When Mn2Co4ZnIn (P4/mmm) is calculated with DFT-LDA, the electronic density of states near the Fermi level (within about 0.4 eV) is 1.081 states/eV per atom, the spin polarisation near the Fermi level is 42.98 %, the maximum spin magnetic moment on a single atom is 2.727 μ_B, the magnetocrystalline anisotropy energy (positive for an easy axis) is 0.006 meV/atom, the magnetocrystalline anisotropy energy per unit volume (positive values favor an easy axis) is 0.088 MJ/m³ and the μ_orb of the most magnetic element is 0.018 μ_B.
We ran r2SCAN meta-GGA on Ni substituting for Pt in PtAuCu6 (P4/mmm) (1 in 4) and found that its electronic density of states near the Fermi level (within about 0.4 eV) is 0.287 states/eV per atom.